We ran sX-LDA on the (010) surface of InAlPAs in No. 8 (6.1 Å thick layer) and found that its E<sub>vac</sub> − E<sub>VBM</sub> is 5.8 eV.
When the (100) surface of CaTiN<sub>2</sub> in No. 59 (7.2 Å thick layer) is calculated with r2SCAN+rVV10, the E<sub>vac</sub> − E<sub>VBM</sub> is 3.8 eV.